First-principles data

Formula & Space group & System & Functional & Density of states within about 0.2 eV of the Fermi level [states/eV per atom] \\
\hline
RuPdP & F-43m & (110) surface, 3.9 Å film & HSE & 0.458 \\